BaCl2 (100) covered by GdSb (100) by r²SCAN+rVV10 with HSE06 band edges (remark: this method failed a lab check: a barrier's change between two metals on one substrate; 4f levels left out) → barrier height ΦBn 1.75 eV, barrier height ΦBp 4.50 eV